First-principles data

Crystal, Space group, Method, Result
orthorhombic La2IrCu, Amm2, r2SCAN, ΔEf -0.50 eV/atom
Y2Pd2Pb, P4/mbm, r2SCAN, unscreened plasma energy of the conduction electrons 4.28 eV; minimum Drude plasma frequency over polarization directions 3.53 eV; total solar absorptance of an opaque surface 42 %; luminous transmittance of a 10 nm thick film 25 %; interband ε2 averaged over 800–2500 nm 33